Computed values

Ir(111), with a quarter layer of O in fcc hollows (2×2), etch step HF(g) → F (on 1 Ir) + H (on 1 O) (HF splitting its H-F bond, starting over Ir and O), 1.02 nm² cell by r2SCAN+rVV10 -> r(F-H) at the TS, bond broken 1.06 Å, lower-bound estimate of the imaginary harmonic frequency at the transition state 339 1/cm